clean Ir(111) surface, surface Ir atom (bonded to 9 Ir, and to N of the adsorbate; 0.2 Å above the adsorbate-free surface's top heavy atom; one of 2 alike) beside intact adsorbed Hf(NMe2)4, 0.98 nm⁻² coverage
functional: RPBE ΔSCF on r2SCAN+rVV10 geometries
remark: its lab check passed, but had no case like this
Ir 4f7/2 XPS peak position on a Fermi-referenced binding-energy scale calibrated with one measured line: 60.68 eV
Ir 4f7/2 relative binding energy (substrate line set to zero): -0.13 eV